DFT results

compound & system & theory & remark & result \\
\hline
clean ruthenium (0001) surface & tetrakis(ethylmethylamido)hafnium adsorbed on a full inhibitor layer of butylphosphonic acid (bound by BuPO3H2 → PC4H10O3* + ½ H2; 5.7 per nm²), less one molecule per cell,, 1.57 nm² periodic slab model & r2SCAN+rVV10 & the reference layer relaxed to a lower form & smallest adsorbate–inhibitor H–H separation 2.23 angstrom; elevation of the precursor's Hf above the highest non-hydrogen atom of the undisturbed layer 3.1 angstrom; total Bader charge of the adsorbed molecule 0.02 e \\
clean tungsten (110) surface & tetrakis(tert-butoxo)hafnium adsorbed on a full inhibitor layer of pyridine (bound by pyridine → C5H4N* + ½ H2; 4.7 per nm²), 1.48 nm² periodic slab model & r2SCAN+rVV10 & - & smallest adsorbate–inhibitor H–H separation 2.09 angstrom; elevation of the precursor's Hf above the highest non-hydrogen atom of the undisturbed layer 3.5 angstrom; total Bader charge of the adsorbed molecule 0.00 e \\
non-crystalline HfO₂ with 6.7 surface OH groups per square nanometer & (cyclopentadienyl)tris(dimethylamido)hafnium adsorbed on a full inhibitor layer of butylamine (bound by BuNH2 + OH* → C4H10N* + H2O; 4.2 per nm²), less one molecule per cell,, 1.19 nm² periodic slab model & r2SCAN+rVV10 & one patch of a glass that a learned potential made & smallest adsorbate–inhibitor H–H separation 2.19 angstrom; elevation of the precursor's Hf above the highest non-hydrogen atom of the undisturbed layer 1.8 angstrom; total Bader charge of the adsorbed molecule 0.01 e \\
TiN(100) (clean surface) & bis(tert-butylimido)bis(dimethylamido)molybdenum adsorbed on a full inhibitor layer of acetic acid (bound by AcOH → C2H3O2* + ½ H2; 5.6 per nm²), 1.78 nm² periodic slab model & r2SCAN+rVV10 & its electronic state is in doubt & smallest adsorbate–inhibitor H–H separation 2.29 angstrom; elevation of the precursor's Mo above the highest non-hydrogen atom of the undisturbed layer 4.3 angstrom; total Bader charge of the adsorbed molecule 0.01 e \\
non-crystalline SiO₂ with 4.1 surface OH groups per square nanometer & (1,3-cyclohexadiene)(p-cymene)ruthenium adsorbed on a full inhibitor layer of (dimethylamino)trimethylsilane (bound by SiMe3(NMe2) + H* → SiC3H9* + C2H7N; 2.8 per nm²), less one molecule per cell,, 1.45 nm² periodic slab model & r2SCAN+rVV10 & one patch of a glass that a learned potential made; the slab has a lower form & smallest adsorbate–inhibitor H–H separation 2.06 angstrom; elevation of the precursor's Ru above the highest non-hydrogen atom of the undisturbed layer 1.1 angstrom; total Bader charge of the adsorbed molecule 0.01 e \\
clean molybdenum (110) surface & bis(ethylbenzene)molybdenum adsorbed on a full inhibitor layer of butanal (bound by butanal → C4H7O* + ½ H2; 5.9 per nm²), 1.54 nm² periodic slab model & r2SCAN+rVV10 & - & smallest adsorbate–inhibitor H–H separation 2.16 angstrom; elevation of the precursor's Mo above the highest non-hydrogen atom of the undisturbed layer 3.0 angstrom; total Bader charge of the adsorbed molecule 0.06 e \\
bare Cu(111) & bis(cyclopentadienyl)ruthenium adsorbed on a full inhibitor layer of aniline (bound by aniline → C6H6N* + ½ H2; 5.4 per nm²), 1.48 nm² cell & r2SCAN+rVV10 & - & smallest adsorbate–inhibitor H–H separation 2.12 angstrom; elevation of the precursor's Ru above the highest non-hydrogen atom of the undisturbed layer 3.8 angstrom; total Bader charge of the adsorbed molecule 0.00 e \\
clean cobalt (0001) surface & bis(ethylcyclopentadienyl)ruthenium adsorbed on a full inhibitor layer of butanethiol (bound by BuSH → C4H9S* + ½ H2; 6.1 per nm²), 1.47 nm² periodic slab model & r2SCAN+rVV10 & - & smallest adsorbate–inhibitor H–H separation 2.26 angstrom; elevation of the precursor's Ru above the highest non-hydrogen atom of the undisturbed layer 4.0 angstrom; total Bader charge of the adsorbed molecule 0.00 e \\